{"formula": "GaSe", "case": "nanosheet", "xc": "DFT-PBE", "cell length a [Å]": 3.814, "mean nearest-neighbour (NN) spacing [Å]": 2.482, "geometric thickness (center to center of the outermost atoms) [Å]": 4.812, "d_min(Se–first shell) [Å]": 2.495, "longest Se bond length in the first coordination shell [Å]": 2.495}
{"formula": "TaSnSe4", "case": "sheet", "xc": "DFT-PBEsol", "cell length a [Å]": 3.614, "cell parameter along the b axis [Å]": 6.717, "mean nearest-neighbour (NN) spacing [Å]": 2.607, "geometric thickness (center to center of the outermost atoms) [Å]": 3.123}